With r2SCAN+rVV10, we obtain for Sr4OI6 (P6_3mc) an average on-site force constant of Sr of 68 N/m, an average on-site force constant of O of 105 N/m and an average on-site force constant of I of 45 N/m.